Computed values

Li2Mg2Mo3O8(20-1) surface in Cm, No. 8 by GGA-PBEsol (remark: may be polar) -> surface energy 1.45 J/m²